We ran r²SCAN on Sr2HfH8 (C2/m) and found that its mean distance from the Hf site to its 6 nearest neighbours is 2.000 Å. We ran r²SCAN on Hf3VMoC5 (Cm) and found that its mean distance from the Hf site to its 6 nearest neighbours is 2.259 Å. We ran r²SCAN on HfSnPt2S8 (C2/m) and found that its mean distance from the Hf site to its 6 nearest neighbours is 2.548 Å.